With PBE0@PBE, we obtain for Al3PAs2 (Imm2) a theoretical band gap of 2.7 eV.
Calculations on CaF<sub>6</sub>Sr<sub>2</sub> (Immm) (external pressure of 5 GPa) with hybrid DFT (HSE06) yield a theoretical band gap of 9.5 eV.